Computed values

MgSiAsP (space group I212121), oxygen-on-arsenic substitution by r2SCAN with HSE06 band edges => zero-phonon line for hole capture in charge state 0 0.99 eV, relaxation energy for hole capture in charge state 0 0.47 eV, avg. phonon energy (h⁺ capture at q = 0) 29 meV, Huang–Rhys factor (lower bound) for hole capture in the 0 charge state 16.0, ΔEb (classical, nonradiative hole capture, q = 0) 0.14 eV, peak photon energy emitted if hole capture by the 0 charge state is radiative 0.52 eV
LuTiO3 perovskite, (1 0 0) surface, outermost layer 2 O, subsurface Lu by r2SCAN+U => surface energy per unit area 1.42 J/m^2
karrooite (MgTi2O5) (space group Cmcm), Nd on Mg's site, in the growth that favours it most by r2SCAN with HSE06 band edges (remark: further charges may be stable) => energy of formation for net charge +1 with the electron chemical potential at the VBM -1.61 eV
bixbyite In2O3, hydrogen-on-oxygen substitution by HSE (remark: further charges may be stable) => (+/0) defect level above the top of the valence band 2.57 eV, (+/0) defect level below the bottom of the conduction band 0.03 eV
YAl7N8 (space group Cm), magnesium-on-yttrium substitution by r2SCAN with HSE06 band edges (remark: further charges may be stable; Its formation energy is below zero at every Fermi level, so either the crystal takes up this defect in bulk, or a competing phase that would limit it isn't listed) => photoluminescence linewidth at 300 K for recombination of a conduction-band electron with the defect in charge state 0 0.56 eV
AuCu3-type YPt3, (1 1 0) surface, outermost layer half a layer of Pt, subsurface YPt by r²SCAN => electron work function 4.26 eV
Ba2ZnWO6 (space group Fm-3m), (1 0 0) surface, outermost layer half a layer of Ba, subsurface O, from the bulk band edges by HSE => electron affinity (EA) 0.16 eV
Ge2SeS (space group P21/m), gallium-on-germanium substitution, 2e site (0.36, 0.25, 0.88) by r2SCAN+rVV10 with HSE06 band edges => number of unpaired spins in charge state +1 0.00, number of unpaired spins in charge state 0 1, number of unpaired spins in charge state -1 0.00
BaDy2PdO5 (space group P4/mbm), (0 0 1) surface, outermost layer half a layer of O, subsurface BaPd, from the bulk band edges by HSE (remark: 4f levels left out) => ionisation energy 6.37 eV
orthorhombic LaTiO3 (space group Pnma) by r2SCAN+U => distance between the nearest titanium and oxygen atoms 2.01 Å, distance between the nearest lanthanum and oxygen atoms 2.40 Å
Y7Pd2Se2 (space group Imm2), (100) surface, ending in Y7Pd2Se2 over Y7Pd2Se2 by r²SCAN => electron work function 3.02 eV
CdSiAsP (space group I212121), oxygen-on-arsenic substitution, optimal growth conditions for forming the defect by r2SCAN with HSE06 band edges => midgap formation energy 2.30 eV
Hf3TiO8 (space group P-1), Al on Ti's site by r2SCAN with HSE06 band edges => (0/-) defect level above the top of the valence band 1.04 eV, (0/-) defect level below the bottom of the conduction band 3.54 eV
TlRe3Se4Cl2 (space group P-1), selenium vacancy, crystallographic site 2i, (x, y, z) = (0.46, 0.86, 0.9) by r2SCAN+rVV10 with HSE06 band edges => ZPL energy for electron capture by the +1 charge state 1.77 eV, lattice reorganization energy λ (e⁻ capture, initial q = +1) 0.18 eV, mean phonon energy ħω for electron capture at q = +1 28 meV, lower limit of the Huang-Rhys parameter for electron capture at q = +1 6.4, classical energy barrier to non-radiative electron capture by the defect in charge state +1 3.45 eV, emission peak energy for radiative electron capture in charge state +1 1.59 eV
α-AlF3 (space group R-3c), chlorine-on-fluorine substitution by r2SCAN with HSE06 band edges => (2+/+) defect level above the top of the valence band 0.83 eV, (2+/+) defect level below the bottom of the conduction band 9.68 eV, (+/0) defect level above the top of the valence band 2.44 eV, (+/0) defect level below the bottom of the conduction band 8.07 eV
PtIn6Ge2O9 (space group Fm-3m), chromium-on-platinum substitution by r2SCAN with HSE06 band edges => photoluminescence linewidth at 300 K for recombination of a conduction-band electron with the defect in charge state 0 0.39 eV